Computed values

1. Au(C2H7NO)2(H2O)³⁺ (aq), square planar, singlet, ligand bound by 1 alcohol OH and 2 amine N, protonated at alcohol O and coordinated alcohol O; ligand, in any protonation state: ethanolamine: B3LYP-D4/C-PCM with 12 explicit outer waters mean bond length from Au to the ligand's amine N 2.032 Å, mean bond length from Au to the ligand's alcohol OH 2.061 Å, mean bond length from Au to water 2.050 Å, number of hydrogen bonds donated to the outer waters 7, number of hydrogen bonds accepted from the outer waters 0.00
2. aqueous [Au(NH2OH)(OH)], linear, singlet, ligand bound by 1 amine N, protonated at O on N; ligand, in any protonation state: hydroxylamine: B3LYP-D4/C-PCM with 12 explicit outer waters mean bond length from Au to the ligand's amine N 2.049 Å, mean bond length from Au to hydroxide 2.035 Å, number of hydrogen bonds donated to the outer waters 3, number of hydrogen bonds accepted from the outer waters 3